Within VASP (PBE), the negatively charged NV defect in cubic SiC with germanium in the cap position and tin in the side and back positions at a strain of (−2%, +2%, +2%) is found to have a D value of 1773 MHz, a non-axial zero-field splitting parameter E of 47.5 MHz, an isotropic hyperfine coupling of ¹³C at C1 of 116 MHz and an electron–nuclear dipolar coupling b for the ¹³C nucleus at C1 of 16.7 MHz.

Within GGA-PBE, LaScSi (lanthanum scandium silicide) [P4/nmm] is found to have an atomic volume of 25 Å³ per atom.

GaP, doped with 10^17.7 cm⁻³ Mg, grown at 700 °C with anion share 0.2 and 10^−2 bar of hydrogen, annealed at 500 °C was studied in VASP (PBEsol with hybrid band edges) (remark: in holes, at the solubility limit), where its log₁₀ of the upper limit on doping in cm⁻³ equals 16.90.

Al-doped Si (1×10¹³ cm⁻³) under +0.6% strain was studied in VASP (r²SCAN) (remark: the next with an even envelope), where its energy gap to the next level equals 28.9 meV.

ZnTe doped to 10^17.25 cm⁻³ with phosphorus, grown at 1000 °C in 10^0 bar of hydrogen with the anion chemical potential a fraction 0.75 of the way from the anion-poor to the anion-rich limit, and subsequently annealed at 400 °C was studied in VASP (PBEsol with hybrid band edges), where its log10 p (cm^-3) equals 17.71, its thermal ionisation energy of the acceptor equals 0.0447 eV, its log₁₀(compensating charge density/cm⁻³) equals 14.26 and its dopant chemical potential relative to saturation equals -0.689 eV.

Within r²SCAN, the (101) surface of RaAl2Ge2 [P4/nmm] is found to have a surface energy per unit area of 0.6 J m⁻².

Within VASP (PBEsol), Ag-doped SnSe (10^19.04 cm⁻³) grown at 300 °C with an anion share of 1 (remark: in holes, at the solubility limit) is found to have a log₁₀ of the upper limit on doping in cm⁻³ of 19.58.

In the lab, Ta2O5 (phase not stated) shows a formation enthalpy of -486 kcal/mol (298 K). tantala [I41/amd] was studied in GGA-PBEsol, where its ΔEf equals -2.9 eV/atom.

In the lab, LaS (phase not stated) shows a work function of 4.15 eV (1700 K, thermionic emission). B2 lanthanum monosulfide(100) surface was studied in r²SCAN, where its vacuum work function equals 3.0 eV.

Within r²SCAN, intermetallic BaPt2Al2 [I4/mmm] is found to have a computed bandgap energy of 0.0 eV.

Within PET-MAD (on structures that it relaxed, not DFT), the (001) face of LaRh2Si2 (lanthanum rhodium silicide) [I4/mmm] is found to have a dissociative adsorption barrier of gas-phase N2 (MLIP, on MLIP-relaxed structures) of 0.00 eV and an energy barrier for N2(ads) dissociation from a machine learning force field (MLFF), with structures optimised by the same model of 0.85 eV.

CsNa2BaH5 (cesium sodium barium hydride) [C2] was studied in HSE, where its computed Eg (direct) equals 4.21 eV.

The (001) surface of Mn4CuSn2Sb2 [Pmm2] was studied in RPBE, where its ΔE_C (RPBE) equals 2.67 eV, its RPBE adsorption energy of CO equals -1.06 eV and its RPBE ΔΔE_ads (C − CO) equals 3.73 eV.

PbHfO4 (lead hafnium oxide) [Cmmm] was studied in r²SCAN+rVV10, where its ρ equals 9.43 g/cm3 and its cohesive energy of the solid equals 5.94 eV/atom.

Within HSE06 defect energies in mass action, hexagonal 4H-SiC grown at T = 1600 °C (anion share 1) and doped to 10^20.2 cm⁻³ with aluminum and to 10^19 cm⁻³ with nitrogen is found to have a log10 p (cm^-3) of 19.14, a log₁₀(compensating charge density/cm⁻³) of 18.32 and a dopant chemical potential relative to saturation of 0.474 eV.

a cubic GaN crystal with 10^15 magnesium atoms per cubic centimeter, grown at 1000 °C and anion share 1 in a hydrogen ambient of 10^0 bar and subsequently heat-treated at 1000 °C was studied in VASP (PBEsol) (remark: hydrogen from H2 or its compound with the anion, whichever gives it the lower chemical potential), where its thermal ionisation energy of the acceptor equals 0.127 eV.